Calculated properties

Compound & Space group & Case & Functional & Remark & Result \\
\hline
β-Si₃N₄(0001) functionalized with 6.0 NH₂ and 6.0 NH per square nanometer & - & reaction Si-N-H* + BCl3 → Si-N-BCl2* + HCl (next cycle's ligand exchange; following N-H* + SiCl4 → N-SiCl3* + HCl and then N-SiCl3* + NH3 → N-SiCl2(NH2)* + HCl and then N-SiCl2(NH2)* + NH3 → N-SiCl(NH2)2* + HCl and then N-SiCl(NH2)2* + NH3 → N-Si(NH2)3* + HCl; the grafted Si is bonded to one NH of the surface), 1.50 nm² surface cell & rev-vdW-DF2//r2SCAN+rVV10 & not checked against measurements & initial-state adsorption energy ΔE_ads (negative if energetically favourable) -1.70 eV; net energy change from isolated reactants to isolated products -0.59 eV; E_rxn at the preferred site among those considered (non-interacting reactants to non-interacting products) -0.77 eV; ΔE_rxn from separated reactants to products still adsorbed on the surface -0.87 eV; E_des of the gas-phase product 0.28 eV \\
Si–N bond cleavage in the silicon nitride cluster model Si(NH₂)F₂-N(SiH₃)₂ by HF with HCl in aqueous solution & - & 1 M pre-complexed etchant, +3 explicit H2O, associative route & ωB97M-V/SMD//B3LYP-D4 & this method missed its lab check & free energy ΔG of the fourth reaction intermediate referenced to infinitely separated reactants (adduct, 25 °C) -77.6 kJ mol⁻¹; ΔG_PC relative to isolated reactants (T = 25 °C) -86.5 kJ mol⁻¹ \\
gas-phase dissociative electron attachment e⁻ + LaCl2(OSiMe3) → LaCl2⁻ + OSiMe3 & - & - & CCSD(T)//ωB97X-D3(BJ) & not checked against measurements & thermochemical threshold at 0 K 4.42 eV \\
a-InGaZnO (In:Ga:Zn = 3:1:1) & - & O atom (bonded to 2 In, 1 Ga and 1 Zn; 3.59 Å from the defect) at an O vacancy holding two H (charge +2; as one H on metal and a hydroxyl; the missing O was bonded to 3 In and 1 Zn; nearest metals In at 2.1 Å, In at 2.2 Å, Zn at 2.7 Å, In at 2.7 Å and Zn at 2.9 Å) & DFT (r2SCAN) & not checked against measurements; a learned potential made the glass; without the cell's charged background, about 0.2 eV higher per unit of positive charge; with the core hole its sign may differ & initial-state contribution to the O 1s binding energy shift from the average over O atoms in the defect-free film -0.06 eV; O 1s binding energy shift in the initial-state approximation, relative to the same atom without the defect 0.02 eV \\
monoclinic HfO2 & P21/c & C on O's site next to a vacancy of O, on the O site with 4 Hf neighbours at a mean 2.20 Å and the O site with 4 Hf neighbours at a mean 2.20 Å, net spin 1 μB at charge -1 and 0 μB at charge -2, in a metastable form at charge -1 & DD-r2SCAN & - & (−/2−) CTL above the VBM 4.90 eV; (−/2−) CTL below the CBM 1.68 eV \\
HF₂⁻-induced splitting of Si(OH)₂F-OSi(OH)₃ (SiO₂ model cluster) at its Si–O bond under aqueous conditions & - & 1 M etchant, 2 more waters treated explicitly, associative channel, distinct from the lowest-lying path found & ωB97M-V/SMD//B3LYP-D4 & this method missed its lab check & Gibbs energy of activation at 25 °C taken as the largest increase from the reactants or any preceding minimum 45.5 kJ mol⁻¹ \\
bare (110)-oriented RuO₂ surface & - & ordered monolayer of the carboxylic acid C9H18O2 (R-COOH → RCOO* + H*, R = octyl, H* on a surface anion), 2.55 × 10¹⁴ molecules/cm², 1 per cell & BEEF-vdW on rev-vdW-DF2 geometries & not checked against measurements; r2SCAN+rVV10's magnetism here may be an artefact; without spin, though the layer may be magnetic & ΔE_rxn per molecule (vs uncoated surface + gas, negative if favourable) -2.72 eV \\
2H-MoTe2 (P63/mmc) with N on 1.56% of the Te sites (4.1×10²⁰ cm⁻³) & - & bulk layered crystal, periodic array of neutral dopants, at the undoped r2SCAN+rVV10 lattice, no spin-orbit coupling & r2SCAN on r2SCAN+rVV10 geometries & not checked against measurements; its carriers are neither clearly free nor bound & energy of the K conduction-band valley above the conduction-band minimum (undoped host) 0.139 eV; change upon doping in the energy offset of the K conduction valley from the CBM -0.085 eV; depth of the K hole valley below the top of the valence band in the undoped host 0.071 eV \\
TiCpCl adsorbed on Si/Ti-terminated C54-TiSi2(131) (axes a < b < c) & - & - & RPBE//rev-vdW-DF2 & the same calculation in rev-vdW-DF2 missed its lab check & formation energy referenced to solid Ti and gas-phase CH₄, HCl and H₂ 2.48 eV \\
a-InGaZnO (In:Ga:Zn = 1:3:2) & - & O atom (bonded to 1 In and 2 Ga at 1.83 to 2.17 Å), no defects, quench #6 & HSE06 on r2SCAN geometries & such values missed their lab check; a learned potential made the glass & ¹⁷O quadrupole coupling constant (C_Q) 4.70 MHz \\
perovskite BaZrO₃:La,Li (1 La_Ba + 1 Li_Ba per 8 f.u.) & - & lowest-energy configuration found, zero stress, space group Pm & r2SCAN+rVV10 & not checked against measurements & average length of the bonds to barium 2.908 Å; minimum first-shell bond length R_min of Ba 2.693 Å; ECoN(Ba) 11.0; maximum deviation of barium from its ideal crystallographic position 0.11 Å; average length of the bonds to lithium 2.001 Å; minimum first-shell bond length R_min of Li 1.964 Å \\
gaseous Cu(dmae)2 & - & name: bis(2-dimethylaminoethoxo)copper & ωB97M-V without VV10//ωB97X-D3(BJ) & - & μ 0.09 D \\